{"formula": "layered hexagonal (held flat) Al0.67Sc0.33N with As on 4.17% of the anion sites", "case": "cell and ions relaxed to zero stress, single Al32Sc16N46As2 SQS cell", "xc": "r2SCAN+rVV10", "ECN of As": 4.9, "mean bond length at As sites [Å]": 2.440}